Calculated properties

a-InGaZnO (In:Ga:Zn = 2:1:3), O atom (of a hydroxyl; neighbours Ga at 1.98 Å (which has 4 O), Zn at 2.25 Å (5 O), In at 2.29 Å (6 O); H at 0.975 Å; 0.97 Å from the defect) at interstitial H (charge +1; as a hydroxyl; nearest metals Ga at 2.4 Å, Zn at 2.6 Å, Zn at 2.7 Å, In at 2.7 Å and Ga at 3.0 Å), broadening of 1 eV, energy axis shifted so the ZnO peak matches experiment; LAK with a full core hole on r²SCAN geometries (remark: not checked against measurements; a learned potential made the glass); absolute height of the 1st of 2 peaks in the oxygen K-edge absorption spectrum 1.52 Mb; O K-edge XAS intensity at the top of peak 2 of 2 (as a cross section) 1.04 Mb
β-Si3N4(0001) (6.0 OH/nm², 6.0 NH/nm²), C atom (in C12H33N4Zr; bonded to 3 H and C; C-C 1.53 Å; one of 3 alike) of reacted Zr(NEtMe)4 (turned into C12H33N4Zr (with H from the slab, on O)), θ = 0.67 nm⁻²; HSE06 ΔSCF on r²SCAN+rVV10 geometries (remark: its lab check passed, but had no case like this; the surface is metastable, as it has a lower form; other products may be lower); C 1s binding energy (referenced to the vacuum level of the adsorbate-free surface, calibrated to one measured line) 290.02 eV
Si-I, Au–Se complex (Au_Si–Se_Si), charge 0, spin 1/2, about Cs symmetry, nucleus: Si with 3 Si at 2.32 to 2.33 Å and 1 Au at 2.35 Å, 2.35 Å from the atom with the most spin; HSE06 hybrid DFT (remark: sensitive to the k-mesh; the isotropic part lacks core polarization); smallest-magnitude principal value of the ²⁹Si hyperfine tensor 22.0 MHz; intermediate-magnitude principal value of the ²⁹Si hyperfine tensor 22.7 MHz; largest-magnitude principal component of A(²⁹Si) 24.3 MHz
HI on Me-amd-precovered Ru(0001) (3.1 Me-amd/nm²), 1.59 nm² cell, Me-amd: N,N'-dimethylacetamidinate; rev-vdW-DF2; q_ads (Bader) 0.00 e; work-function difference between the surface with and without the adsorbate 0.11 eV; top harmonic vibrational frequency of the adsorbed species 2067 1/cm
Si2 Ti1 [#63], free-standing [100] nanowire (d = 0.45 nm), TiSi3 per period, 4 atoms in total; RPBE on rescaled r²SCAN geometries (remark: partly reconstructed from the ideal cut); density of states at the Fermi level 0.886 states/(eV atom)
vacancy of B beside O on N's site in free-standing monolayer h-BN; dielectric-dependent range-separated hybrid r²SCAN (remark: the conduction band edge is a weakly bound state; an unsure charge correction; such values missed their lab check); (−/2−) defect level below the bottom of the conduction band 0.21 eV
indium gallium oxide (amorphous, 1 In per 5 Ga), O atom (bonded to 3 Ga; 3.77 Å from the defect) at an O vacancy holding one H (charge +1; as H on metal; the missing O was bonded to 3 Ga; nearest metals Ga at 1.9 Å, Ga at 2.2 Å, Ga at 2.5 Å, Ga at 3.4 Å and Ga at 3.4 Å); HSE06 on r²SCAN geometries (remark: such values missed their lab check; a learned potential made the glass; includes a lasting rearrangement of the glass); oxygen-17 quadrupolar coupling C_Q 5.59 MHz
amorphous In-Ga-Zn oxide (In:Ga:Zn = 2:1:1), O atom (neighbours Ga at 1.94 Å (which has 5 O), Zn at 2.04 Å (4 O), Zn at 2.13 Å (4 O), In at 2.16 Å (4 O); 2.65 Å from the defect) at an O vacancy (charge 0; the missing O was bonded to 3 In and 1 Zn; nearest metals In at 1.8 Å, In at 2.0 Å, Zn at 2.1 Å, In at 2.6 Å and Ga at 3.3 Å), 1 eV broadening, energy scale calibrated to ZnO's measured peak; r²SCAN with a full core hole (remark: not checked against measurements; a learned potential made the glass); absolute height of the 1st of 4 peaks in the oxygen K-edge absorption spectrum 1.03 Mb; O K-edge XAS intensity at the top of peak 2 of 4 (as a cross section) 0.74 Mb; O K-edge NEXAFS cross section at the 3rd of 4 maxima 0.45 Mb; absolute height of the 4th of 4 oxygen K-edge XAS peaks 0.59 Mb
monoclinic ZrO2 [P21/c], C on O's site, on the O site with 3 Zr neighbours at a mean 2.09 Å, net spin 2 μB at charge +2 and 1 μB at charge +1, in a metastable form at charge +2; HSE06 + one-dimensional multiphonon theory (remark: one charge is never the lowest (negative U); other routes probably dominate; such values missed their lab check badly, and real capture can be far faster); direct MPE electron capture cross section at 300 K (initial charge +2) 2.9e-20 cm²; direct MPE electron capture cross section at 150 K (initial charge +2) 8e-21 cm²; direct MPE electron capture cross section at 450 K (initial charge +2) 1.6e-19 cm²; electron capture coefficient C_n at 300 K by direct multiphonon capture, initial charge state +2 1.9e-13 cm³/s; E_σ for electron capture near 300 K, initial charge state q = +2 0.09 eV
all-amorphous Al2O3-on-In3GaZn2O8 stack, In atom (bonded to 5 O at 2.08 to 2.24 Å; 2.5 Å from the defect's centre; 7.0 Å into the amorphous In3GaZn2O8 from the other interface) at an O vacancy with added 2 H (charge +4; 6.8 Å into the amorphous In3GaZn2O8 from the interface) in a stack; HSE06 ΔSCF (remark: atoms' shifts narrowly missed their lab check; one small model of the interface; includes a wider rearrangement of the stack; an unsure alignment; the passivant doesn't stay bonded at the defect; the defect has rebonded away from its first site); In 3d core-level shift relative to the same atom in the defect-free structure 1.42 eV
monolayer GaSe on a polar monolayer of CuBiP2Se6, √3×√3 on 1×1 cells, rotated by 30°, the polar layer strained to fit, the polar layer's dipole away from GaSe, which lies on its side without the Cu; HSE06 on r²SCAN+rVV10 geometries (remark: not checked against measurements); calculated bandgap energy 2.2 eV
Si substituting for Ti in a stack of amorphous HfO2 sandwiched between TiN(001) electrodes, at interface 1 in the electrode's terminating plane, bound to 5 N + 1 O, defect density 8.6×10¹³ per cm²; LAK (remark: one site in one model); Bader charge of the Si atom 3.14 e
bare Ge(100)-p(2×2), buckled-dimer reconstruction, reaction SiCl4 → SiCl3* + Cl* (dissociative adsorption), 1.28 nm² surface cell; HSE06-D3(BJ)//r²SCAN+rVV10 (remark: not checked against measurements); E_ads before reaction (negative = bound) -0.63 eV; reaction energy from separated reactants to product -1.77 eV; reaction energy ΔE, separated reactants → product, at the most favorable site found -2.00 eV
aqueous cleavage of the Si-H bond of Si(CH3)3-H (a cluster model of hydrogen-rich SiC or SiCO) by HF, microsolvated by 3 additional H2O, c(etchant) = 1 mol/L, direct path without an adduct; r²SCAN-D4/SMD//B3LYP-D4 (remark: this method missed its lab check; the change with temperature is unreliable); log10 of the Eyring rate constant per bond (s⁻¹) at 80 °C and 1 M etchant -5.9
4H-SiC, Cl–C complex (Cl_C–C_i), at the h site of C, total magnetic moment 0 μ_B for q = +1 and 1 μ_B for q = 0, metastable configuration for q = +1; HISS + one-dimensional multiphonon theory with HSE06 coupling (remark: it has rearranged away from the named sites; from an extrapolated curve; such values missed their lab check badly, and real capture can be far faster); direct MPE electron capture cross section at 300 K (initial charge +1) 4.2e-14 cm²
a parallel bilayer of GaSe-type AlS on PtS2 sliding from AbC AbbA to AbC BccB stacking, sites lettered from the bottom, anions in capitals, strained to a common lattice; DFT-LDA (remark: not checked against measurements; the LDA lacks long-range dispersion); interlayer binding energy (in AbC AbbA stacking) 9.95 meV/Å²
Si-for-Ga substitution near the interface of pseudomorphic Al0.25Ga0.75N on GaN(0001), 4.2 Å into the Al0.25Ga0.75N from interface 1, the Ga face, (0001), of GaN against Al0.25Ga0.75N; TASK (remark: one site in one model; shallow levels aren't counted); q (E_VBM ≤ E_F ≤ E_CBM, GaN) 1 e
C1 Ti1 [#225], I at a vacancy trap on the C sublattice; RPBE on rescaled r²SCAN geometries (remark: not checked against measurements; the small cell strains the interstitial, raising its energy; the small cell strains the trapped impurity, raising its energy); base-10 logarithm of the number of vacancies per host atom needed to bind half of the iodine atoms at 100 °C -43.9; base-10 logarithm of the number of vacancies per host atom needed to bind half of the iodine atoms at 400 °C -23.8; base-10 logarithm of the number of vacancies per host atom needed to bind half of the iodine atoms at 800 °C -14.5
O3 on unpassivated Cu2O(111), undissociated, 0.81 molecules/nm²; r²SCAN+rVV10 (remark: the gap nearly closes, so it's sensitive to the cell and method; distant slab atoms move, so it may depend on the cell's size; the surface is metastable, as it has a lower form); largest change in O–O bond distance upon adsorption 0.128 angstrom
H2O2* dissociation to OOH* and H* on the Rh(111) surface at a Cp precoverage of 1.9 nm⁻², surface cell area 1.57 nm²; optB88-vdW//rev-vdW-DF2 (remark: the same calculation in rev-vdW-DF2 missed its lab check on clean surfaces' barriers; any barrier to entering the layer is left out; a reactant or product has no intact minimum; further bonds break past the saddle); transition-state energy relative to the gas-phase reactant -0.20 eV
Re on Ni's site in amorphous Ni50Ta50, mean over sites; r2SCAN meta-GGA (remark: not checked against measurements; a learned potential made the glass; only 2 sites gave a value); formation energy of the substitutional atom, bulk Re and Ni references 0.58 eV
hydroxylated wurtzite ZnO(0001), with 5.6 bridging OH per nm², ordered monolayer of the silanetriol C10H7F17O3Si (O-H* + R-Si(OH)3 → O-Si(OH)2R* + H2O, R = 1H,1H,2H,2H-perfluorodecyl); optB88-vdW on rev-vdW-DF2 geometries (remark: not checked against measurements; the polar slab has an unscreened field; the silanes aren't cross-linked; a small difference, which magnifies errors; at one density or more, protons moved, so the layer isn't quite the equation's product; at one density or more, includes a rearrangement of the surface); differential reaction energy per molecule from 2.22 to 2.77 molecules/nm² (negative = favorable) -5.0 eV; differential reaction energy per molecule from 2.77 to 3.70 molecules/nm² (negative = favorable) -1.0 eV
Hf1 N1 [#225], Mo substituting for Hf at the cation-centred (111) coherent twin boundary; RPBE on r²SCAN geometries (remark: not checked against measurements; the reference site may not be converged); E_seg at the site nearest the fault plane, negative for binding 0.501 eV; segregation energy at the lowest-energy site near the fault (negative = bound) 0.078 eV
a-Si2N2O (1.7 NH2 nm⁻², 3.4 OH nm⁻², 3.4 NH nm⁻²), etch step (*N)(*O)2Si(NH2) + HF(g) → (*O)2SiF(NH2) + *NH (HF breaking the Si-N back bond, with a neighbouring group of the surface as the proton's relay), attack on the 1.72 Å bond of the Si with pre-reaction bonds to O (1.63, 1.64 Å) and N (1.71, 1.72 Å), in a cell of 1.18 nm²; rev-vdW-DF2//r²SCAN+rVV10 (remark: not checked against measurements; one patch of a glass that a learned potential made; one site of one small amorphous model; the surface is metastable, as it has a lower form); adsorption energy E_ads before reaction (negative = exothermic) -0.94 eV; ΔE_rxn (separated reactants → product, best site found) -0.53 eV
the second transition state in the aqueous cleavage of the Sn-O bond of Sn(OH)3-OSi(OH)3 (a cluster model of a silicate of Sn) by HF2⁻, 3 further explicit waters, etchant at 1 mol/L, a path on which the metal first binds the new group; at this point: Sn-F forms and 2 H transfers; ωB97M-V/SMD//B3LYP-D4; Wiberg bond index (WBI) for the Sn-O bond to the departing group 0.48; central Sn atomic charge (IAO) 2.00 e; IAO charge q(O) of the leaving atom -1.03 e; forming-bond Sn–F Wiberg index 0.05
vapor-phase abstraction reaction of Al(C2H5)3 with chlorine atoms producing Al(CH3CH)(C2H5)2 and HCl; r²SCAN-D4 on a saddle from the learned potential OrbMol-v2 (remark: not checked against measurements; DFT didn't confirm this saddle); saddle-point electronic energy relative to the reactant asymptote on the doublet potential energy surface -92.6 kJ/mol
polar orthorhombic (Pca21) HfO2 with Al on 6.25% of the cation sites and H on 3.12% of the anion sites, stress-free, one quasi-random Hf30Al2O62H2 cell, uniform polarization reversal with the polar and spacer layers swapping roles; r²SCAN+rVV10 (remark: not checked against measurements; another path to the same state is lower); polarisation switching barrier 94.6 meV per formula unit
indium gallium oxide (amorphous, 2 In per 1 Ga), In atom (neighbours O at 2.04, 2.13, 2.24, 2.27 and 2.30 Å; H at 1.84 Å; nearest metal In at 3.18 Å; 1.84 Å from the defect) at interstitial H (charge -1; as H on metal; nearest metals In at 1.8 Å, In at 2.0 Å, Ga at 2.7 Å, In at 3.5 Å and In at 3.6 Å); LAK on r²SCAN geometries (remark: such values missed their lab check, which had only other elements; a learned potential made the glass; usually not the lowest form at this charge; includes a lasting rearrangement of the glass); indium-115 quadrupolar coupling C_Q -263 MHz; η (EFG) 0.78
N1 V1 [#187], Cl interstitial, ground-state site, kick-out geometry with Cl on the N site, Cl neighbors: 6 V and 9 N, matrix N shifted off-lattice, Cl source: HCl, by-product: H2; PBEsol on rescaled r²SCAN geometries (remark: not checked against measurements; the lowest interstitial has a host atom off its site, which may take a high barrier to reach; in the undisturbed crystal it would dissolve less, bind to vacancies much more strongly and perhaps move faster; the small cell strains the interstitial, raising its energy); E_sol (no ZPE) 9.21 eV; zero-point-corrected dissolution energy (zero-point term from r²SCAN) 9.24 eV
α-PdCl2(110), reaction Pd* + 2 Cl* + C2H6(g) → Pd vacancy + PdCl(C2H5)(g) + HCl(g) at a top Pd atom (originally bonded to 4 Cl), 1.55 nm² cell; r²SCAN+rVV10 (remark: this method missed its lab check on which materials etch); energy change of the overall reaction per etched atom 5.21 eV
amorphous In-Ga-Zn oxide (In:Ga:Zn = 5:1:6), metal atom (of those within 4 Å) whose 1s level changes most at interstitial H (charge +1); LAK ΔSCF on r²SCAN geometries (remark: not checked against measurements; a learned potential made the glass; some sites include a lasting rearrangement of the glass); 1-standard-deviation spread of the In 3d XPS chemical shift over the 13 sites at which that atom is indium 0.29 eV
Rh1 Si1 [#62], Cl interstitial, another low-energy configuration, substitutional Cl on the Si sublattice with the ejected Si left off-lattice, Cl with 6 Rh and 1 Si neighbors and 0.48 Å from the closest Si site of the perfect crystal; r2SCAN meta-GGA; minimum Cl-Rh distance 2.26 angstrom; minimum Cl-Si distance 2.73 angstrom